DFT results

* InScZnSe3(010) slab (Cmcm), half a plane of In termination above 2 Se: r2SCAN+rVV10 surface energy γ 0.26 J/m2
* YLiKF5(010) slab (P21/c), Li termination above F, F, K, F, F and F: r2SCAN surface energy γ 0.57 J/m2
* V4O3F9(001) slab (C2), half a plane of O termination above F: r2SCAN+U surface energy γ 0.80 J/m2
* NiNb4P(100) slab (P4/mcc), half a plane of P termination above Nb: r2SCAN surface energy γ 2.36 J/m2
* Mn2B3(131) slab (Cmcm), B termination above B and MnB: r2SCAN surface energy γ 1.89 J/m2
* Hg3Te2Br2 (I213), (100) surface, ending in half a plane of Br over half a plane of Hg, half a plane of Br and Hg: r2SCAN+rVV10 surface energy γ 0.36 J/m2
* Y2CaO4(311) slab (Fd-3m), half a plane of Y termination above 3 O: r2SCAN surface energy γ 1.38 J/m2
* Ti2GeSi3(010) slab (Pmmn), Ti2GeSi3 termination above Ti2GeSi3: r2SCAN surface energy γ 1.54 J/m2
* CuLaO2(10-11) slab (P63/mmc), half a plane of La termination above O: r2SCAN surface energy γ 0.86 J/m2
* Ga2GeO4(100) slab (Ama2), half a plane of GeO termination above O: r2SCAN surface energy γ 0.67 J/m2
* SnAu2F8(01-1) slab (P-1), F termination above F and F: r2SCAN+rVV10 surface energy γ 0.19 J/m2
* Co2LiGe(110) slab (Fm-3m), Co2LiGe termination above Co2LiGe: r2SCAN surface energy γ 1.59 J/m2
* Sn13Ni4Ca7(110) slab (P4/m), half a plane of Ca3Sn termination above Sn: r2SCAN surface energy γ 0.78 J/m2
* C40 VSi2(0001) slab, VSi2 termination above VSi2: r2SCAN surface energy γ 2.08 J/m2
* C18H10N4O4Zn(01-1) slab (P-1), half a plane of C termination above H: r2SCAN+rVV10 surface energy γ 0.21 J/m2
* IrScSr2O6(20-1) slab (C2/m), half a plane of Sc termination above 2 O: r2SCAN surface energy γ 1.67 J/m2
* La6BO6N3 (Cmcm), (100) surface, ending in La6BO6N3 over La6BO6N3: r2SCAN surface energy γ 1.38 J/m2
* MgY2(001) slab (Cmcm), MgY2 termination above MgY2: r2SCAN surface energy γ 1.03 J/m2
* Ru3W(100) slab (Pmmn), Ru3W termination above Ru3W: r2SCAN surface energy γ 2.58 J/m2
* Ni2Sc3Si4(100) slab (Pnma), half a plane of Sc termination above Sc: r2SCAN surface energy γ 1.87 J/m2
* Ba3Si6O12N2(10-10) slab (P-3), Si termination above O: r2SCAN surface energy γ 1.35 J/m2
* ZnCdTeSe(010) slab (Cc), ZnSe termination above CdTe: r2SCAN+rVV10 surface energy γ 0.45 J/m2
* wurtzite ZnTe (P63mc), (21-30) surface, ending in ZnTe over ZnTe: r2SCAN+rVV10 surface energy γ 0.40 J/m2 [measured: ZnTe (F-43m): surface energy 0.56 J/m² ((110) face, fracture energy, fracture experiments)]
* GaInZn2O5(10-12) slab (P63/mmc), half a plane of O termination above O, half a plane of Ga, Zn, half a plane of O and O: r2SCAN surface energy γ 1.27 J/m2